Computed values

Task: estimate the r2SCAN on HSE06 geometries result for Co on Zr's site in monoclinic ZrO2 (space group P21/c) (charge +1, spin 2, about C1 symmetry, nucleus: Zr with 7 O at 2.04 to 2.28 Å, 3.15 Å from the atom with the most spin) (remark: hardly checked against measurements for such a metal; a lower, rearranged state exists; the ground state is unsure; the isotropic part is numerically unsure by about 3 MHz; the isotropic part lacks core polarization; in a test radical the isotropic part was over 25% off the all-electron value).
Answer: ⁹¹Zr isotropic hyperfine coupling constant -2.58 MHz